ordered BiSI0.75Cl0.25 (space group P3m1) by SOGGA → average high-frequency dielectric constant 8.637, n_avg (long-wavelength limit, mean over directions) 2.939
AsBr5Rb2 (space group I4mm) by r2SCAN → average high-frequency dielectric constant 3.266, n_avg (long-wavelength limit, mean over directions) 1.807, birefringence (ne − no) -0.200
Cs3BS3 (space group P63/m) by PBEsol → average high-frequency dielectric constant 2.479, n_avg (long-wavelength limit, mean over directions) 1.575, birefringence (ne − no) -0.005
BeTe (space group F-43m) by r2SCAN+D3(BJ)-ATM → average high-frequency dielectric constant 6.907, n_avg (long-wavelength limit, mean over directions) 2.628, birefringence (ne − no) 0.000 [experimental value: electronic permittivity 7 (zinc blende, 298 K, infrared reflection), refractive index 2.65 (at 589 nm)]
H2La2SSe (space group P-3m1) by PBEsol → average high-frequency dielectric constant 8.117, n_avg (long-wavelength limit, mean over directions) 2.849, birefringence (ne − no) -0.049
AtH2Na3 (space group I4/mmm) by r2SCAN → average high-frequency dielectric constant 3.416, n_avg (long-wavelength limit, mean over directions) 1.848, birefringence (ne − no) 0.009
ordered In0.25Ga0.25Al0.5N (space group R3m) by PBEsol (remark: doubtful) → average high-frequency dielectric constant 5.923, n_avg (long-wavelength limit, mean over directions) 2.434
Si (space group P43212) by AM05 (remark: doubtful) → average high-frequency dielectric constant 23.59, n_avg (long-wavelength limit, mean over directions) 4.857 [experimental value: Si (Fd-3m): electronic permittivity 11.7 (from n squared), refractive index 3.49 (average index)]
ordered Cs0.5Rb0.5K0.25Na0.75S (space group Fmm2) by PBEsol → average high-frequency dielectric constant 3.796, n_avg (long-wavelength limit, mean over directions) 1.948
GaLi2O4Rh (space group P2/m) by r2SCAN+D3(BJ)-ATM → average high-frequency dielectric constant 4.641, n_avg (long-wavelength limit, mean over directions) 2.154
HIOSr (space group P6_3mc), 1.5 GPa by LDA → average high-frequency dielectric constant 3.625, n_avg (long-wavelength limit, mean over directions) 1.904, birefringence (ne − no) -0.015
B2GaP3 (space group Imm2) by PBEsol (remark: doubtful) → average high-frequency dielectric constant 10.67, mean κ_lat (T = 300 K) 85.30 W/m-K, orientation-averaged phonon thermal conductivity at room temperature for isotopically pure material 90.60 W/m-K, n_avg (long-wavelength limit, mean over directions) 3.267
ordered CuAl0.5Ga0.5I4 (space group C2) by PBEsol → average high-frequency dielectric constant 4.989, n_avg (long-wavelength limit, mean over directions) 2.234
KGaGeSe2S2 (space group C2) by PBEsol → average high-frequency dielectric constant 5.480, n_avg (long-wavelength limit, mean over directions) 2.341
As2Ba4BrH (space group R-3m) by LDA (remark: doubtful) → average high-frequency dielectric constant 6.931, n_avg (long-wavelength limit, mean over directions) 2.633
Al6As3P2Sb (space group Pmm2) by PBEsol (remark: doubtful) → average high-frequency dielectric constant 9.638, mean κ_lat (T = 300 K) 24.71 W/m-K, orientation-averaged phonon thermal conductivity at room temperature for isotopically pure material 24.87 W/m-K, n_avg (long-wavelength limit, mean over directions) 3.104